Computed values

tetragonal SmBe<sub>2</sub>Si<sub>2</sub> (I4/mmm) by DFT (r2SCAN) (remark: 4f moments left out) => net magnetization 0.00 μB per atom
Na2Ta6C7 (P-3m1) by DFT (r2SCAN) => net magnetization 0.00 μB per atom
orthorhombic TlBa<sub>2</sub>Nb<sub>3</sub>O<sub>10</sub> (Amm2) by DFT (r2SCAN) => net magnetization 0.00 μB per atom
trigonal TlPbSbO<sub>6</sub> (P312) by DFT (r2SCAN) => net magnetization 0.00 μB per atom
tetragonal La<sub>22</sub>EuThCu<sub>24</sub>Bi<sub>32</sub> (I-4) by r²SCAN+rVV10 (remark: the magnetic order is undecided) => net magnetization 0.09 μB per atom
monoclinic Ta<sub>2</sub>PdSe<sub>6</sub> (Cc) by r²SCAN+rVV10 => net magnetization 0.00 μB per atom
tetragonal NaGd<sub>2</sub>Os<sub>5</sub>Si<sub>5</sub> (P4/nmm) by DFT (r2SCAN) (remark: the magnetic order is undecided) => net magnetization 1.11 μB per atom
trigonal MoAs<sub>2</sub>Te<sub>2</sub> (P3m1) by optB86b-vdW => net magnetization 0.00 μB per atom
trigonal Na<sub>2</sub>Sc<sub>6</sub>S<sub>9</sub> (P-31m) by DFT (r2SCAN) => net magnetization 0.00 μB per atom
cubic Nb<sub>3</sub>Al<sub>2</sub>C (P4<sub>1</sub>32) by DFT (r2SCAN) => net magnetization 0.00 μB per atom
orthorhombic HfTa<sub>2</sub>Ir<sub>2</sub>CuInSn<sub>2</sub> (Imm2) by DFT (r2SCAN) => net magnetization 0.00 μB per atom
tetragonal Pb<sub>2</sub>ZrO<sub>4</sub> (P4<sub>2</sub>/mbc) by DFT (r2SCAN) => net magnetization 0.00 μB per atom
Fe3Al3Si2 (P1) by DFT (r2SCAN) => net magnetization 0.00 μB per atom
monoclinic PdRhO<sub>4</sub> (P2/m) by DFT (r2SCAN) (remark: the magnetic order is undecided) => net magnetization 0.16 μB per atom
Li12Cu5MgAl15Se7S25 (P1) by DFT (r2SCAN) => net magnetization 0.00 μB per atom
tetragonal YOs<sub>2</sub>B<sub>2</sub> (P4/nmm) by DFT (r2SCAN) => net magnetization 0.00 μB per atom